- Si dangling bond back-bonded to two Si and one O near the SiO$_{2}$/Si(001) interface, 1.2 Å into the Si from interface 1, total charge 0, reaction: Si• + NH3 → Si-NH2 + H: r2SCAN + transition-state theory with a kT/h prefactor (remark: one path at one site in one model; the bonds that change differ from those named; the released atom ends up bonded, not free; only one step of a longer route, starting from an intermediate; the products have a lower arrangement; not checked against measurements) log10 k$_{r}$ (s⁻¹, ZPE-corrected, T = 125 °C) 9.0, log10 k$_{r}$ (s⁻¹, ZPE-corrected, T = 400 °C) 10.8
- O vacancy near the GeO$_{2}$/Ge(001) interface (model 2), 1.5 Å into the Ge from interface 1, total charge 0, reaction: Ge-Ge + H2 → Ge-H + H-Ge: RPBE + transition-state theory with a kT/h prefactor (remark: one path at one site in one model; the products have a lower arrangement; not checked against measurements) log10 k$_{r}$ (s⁻¹, ZPE-corrected, T = 125 °C) -0.4, log10 k$_{r}$ (s⁻¹, ZPE-corrected, T = 400 °C) 5.3
- near-interface Ge dangling bond with two Si and one Ge back-bonds at SiO$_{2}$ on strain-relaxed Si$_{0.5}$Ge$_{0.5}$(001), 0.5 Å into the Si0.5Ge0.5 from interface 2, total charge 0, reaction: Ge-H + NH3 → Ge-NH2 + H2: r2SCAN+rVV10 + transition-state theory with a kT/h prefactor (remark: one path at one site in one model; an end point may not be fully relaxed; not checked against measurements) log10 k$_{r}$ (s⁻¹, ZPE-corrected, T = 125 °C) 10.3, log10 k$_{r}$ (s⁻¹, ZPE-corrected, T = 400 °C) 11.6